When VLiP2O7 (P21, No. 4) is calculated with r2SCAN+U, the mean atoms-in-molecules (AIM) charge on Li is 0.92 e, the mean atoms-in-molecules (AIM) charge on V is 2.07 e, the mean atoms-in-molecules (AIM) charge on P is 3.89 e and the mean atoms-in-molecules (AIM) charge on O is -1.54 e.
We ran r²SCAN on Ca6GeSi2 (Immm, No. 71) and found that its mean atoms-in-molecules (AIM) charge on Ca is 1.24 e, its mean atoms-in-molecules (AIM) charge on Ge is -2.40 e and its mean atoms-in-molecules (AIM) charge on Si is -2.13 e.
We ran r2SCAN+rVV10 on Ca4NTe2 (I4/mmm, No. 139) and found that its mean atoms-in-molecules (AIM) charge on Ca is 1.36 e, its mean atoms-in-molecules (AIM) charge on N is -2.03 e and its mean atoms-in-molecules (AIM) charge on Te is -1.70 e.
We ran r²SCAN on Sn3CuY3 (C2/m, No. 12) and found that its mean atoms-in-molecules (AIM) charge on Y is 1.56 e, its mean atoms-in-molecules (AIM) charge on Cu is -0.61 e and its mean atoms-in-molecules (AIM) charge on Sn is -1.35 e.
We ran r²SCAN on Al3Ir2Co (P4/mmm, No. 123) and found that its mean atoms-in-molecules (AIM) charge on Co is -1.75 e, its mean atoms-in-molecules (AIM) charge on Ir is -2.38 e and its mean atoms-in-molecules (AIM) charge on Al is 2.17 e.
When YAg3Zn (P21/m) is calculated with r²SCAN, the mean atoms-in-molecules (AIM) charge on Y is 1.72 e, the mean atoms-in-molecules (AIM) charge on Ag is -0.51 e and the mean atoms-in-molecules (AIM) charge on Zn is -0.20 e.
When Ag2IrBa5 (C2/c, No. 15) is calculated with r²SCAN, the mean atoms-in-molecules (AIM) charge on Ba is 0.97 e, the mean atoms-in-molecules (AIM) charge on Ir is -1.92 e and the mean atoms-in-molecules (AIM) charge on Ag is -1.46 e.
We ran r2SCAN+rVV10 on La4B2CI5 (C2/m, No. 12) and found that its mean atoms-in-molecules (AIM) charge on La is 1.61 e, its mean atoms-in-molecules (AIM) charge on B is -0.75 e, its mean atoms-in-molecules (AIM) charge on C is -1.37 e and its mean atoms-in-molecules (AIM) charge on I is -0.72 e.